Computed values

Formula	System	Method	Remark	Adlayer formation energy per adsorbate at 13.7 nm⁻², from CH₄(g), NH₃(g) and H₂(g) [eV]
CN adsorbed on Co/Si-terminated CoSi(100)	1.17 nm² cell	rev-vdW-DF2	not checked against measurements; at best metastable in rev-vdW-DF2; a forced packing, past saturation	3.47